Simulation summary

1. Ta [Im-3m], W on Ta's site at the ⟨100⟩ edge dislocation, Burgers vector ⟨100⟩, line along ⟨011⟩, glide plane (011), one defect per 9.3 Å of line: DFT (PBEsol) bulk value of the shortest W bond length 2.80 Å, q_Löwdin(W), bulk 0.12 e